According to LDA on r2SCAN+rVV10 geometries, an unsupported 12-cation-layer (011) slab cleaved from ferroelectric o-ZrO₂ (Pca21) (polar axis [001], coverage of 3 H₂O per 38 Å² on each face, with 1 H⁺ per 38 Å² shifted from the positive face to the negative face) (remark: not checked against measurements; sensitive to the arrangement of H) has a vacuum level at the polarization's positive face minus that at its negative face of 0.38 eV.
At the r2SCAN on r2SCAN+rVV10 geometries level, a free-standing (001) film of 6 cation layers cut from polar orthorhombic (Pca21) Hf0.5Zr0.5O2 (polar axis c, Hf and Zr in alternate planes, 1×2 cell, with 1 × (OH⁻ added on the positive face and H⁺ added on the negative face) per 53 Å² cell) (remark: not checked against measurements; sensitive to the arrangement of H) shows a vacuum level at the polarization's positive face minus that at its negative face of 1.03 eV.
According to r2SCAN on r2SCAN+rVV10 geometries, an unsupported 12-cation-layer (011) slab cleaved from ferroelectric o-HfO₂ (Pca21) (polar axis [001], coverage of 3 H₂O per 37 Å² on each face, with 1 H⁺ per 37 Å² shifted from the positive face to the negative face) (remark: not checked against measurements; some molecules are loosely bound and turn easily; sensitive to the arrangement of H) has a vacuum level at the polarization's positive face minus that at its negative face of 0.08 eV.